Simulation summary

Ru4SbAs3S4 in P1, #1 by HSE06 hybrid DFT -> energy of mixing from RuAsS and RuSbS in the P21 structure 31.27 meV/atom